* clean (-111)-oriented monoclinic ZrO2 surface, surface Zr atom (bonded to 6 O and H; 0.9 Å below the adsorbate-free surface's top heavy atom) beside reacted B2H6 (rearranged), coverage 0.75 × 10¹⁴ cm⁻²: r²SCAN ΔSCF on r²SCAN+rVV10 geometries (remark: its lab check passed, but had no case like this; its calibration, in a metal, may not carry over; other products may be lower; less sure for a transition metal in a compound) Zr 3d5/2 binding energy (referenced to the vacuum level of the adsorbate-free surface, calibrated to one measured line) 186.75 eV